Ti2O(PO4)2 (space group P-1), F on O's site, site 2i at 0.25 1.0 0.11 by DD-RSH-CAM (remark: further charges may be stable) -> (+/0) charge transition level below the CBM 2.65 eV
Ba₂BO₃Br (space group P-3m1), Pr_Ba defect, 2d position, fractional coordinates 1/3, 2/3, 0.07 by r2SCAN with HSE06 band edges (remark: further charges may be stable; 4f levels left out) -> (+/0) charge transition level below the CBM 0.73 eV
Bi₂SrO₄ (space group C2/m), Ni_Bi defect, crystallographic site 4i, (x, y, z) = (0.42, 0, 0.73) by r2SCAN+rVV10 with HSE06 band edges (remark: further charges may be stable) -> (-/2-) charge transition level below the CBM 0.17 eV
PdLaSbO₆ (space group P312), Fe_Sb defect by r2SCAN with HSE06 band edges -> (-/2-) charge transition level below the CBM 0.83 eV